Calculations on a C atom (in CH3; bonded to 3 H, and to Si of the surface) of reacted InMe3 (split into C2H6In (on O) and CH3 (on Si)) on dried amorphous SiO2, with strained, exposed Si and 1.4 free OH per nm² (coverage 0.69 per nm²) with r2SCAN+rVV10 (remark: one small patch, and a learned potential made the glass; the surface is metastable, as it has a lower form; other products may be lower) yield a bond length C-H of 1.09 Å, a bond length C-Si (to the surface) of 1.84 Å and a height above the adsorbate-free surface's top heavy atom of 0.1 Å.